Simulation summary

[MACE-MPA-0 (machine-learned potential)] CaP2Zn2 in P-3m1, substitutional Te impurity at the P site, 1 in 12: substitutional energy = 0.3 eV
[DFT (r2SCAN)] Au4CuInSn6 in R3, Pt substituting for Au (site 1 of 4), 1 in 8: substitutional energy = -1.0 eV
[MACE-MPA-0 (machine-learned potential)] Ca6Pd5 in C2/m, substitutional Cu impurity at the Pd site (site 1 of 3), 1 in 15: substitutional energy = 1.3 eV
[mBEEF] K2LiSb in Cmcm, substitutional Zn impurity at the Li site, 1 in 8 (remark: doubtful: it includes the strain energy of another functional's geometry): substitutional energy = 1.2 eV
[r2SCAN+rVV10] Ga2N4SnZn in Pmm2, substitutional vanadium impurity at the Sn site, 1 in 4 (remark: doubtful: it includes the strain energy of another functional's geometry): substitutional energy = -2.0 eV
[PET-OMat-S (machine-learned potential)] Cu2GaAlTe4 in I-42m, Zn substituting for Cu, 1 in 8: substitutional energy = -0.1 eV
[DFT (LDA)] chalcopyrite cadmium tin diarsenide, substitutional S impurity at the As site, 1 in 20 (remark: doubtful: it includes the strain energy of another functional's geometry): substitutional energy = -0.5 eV
[MACE-MPA-0 (machine-learned potential)] Rb4CdP2 in R-3m, S substituting for P, 1 in 8: substitutional energy = -1.3 eV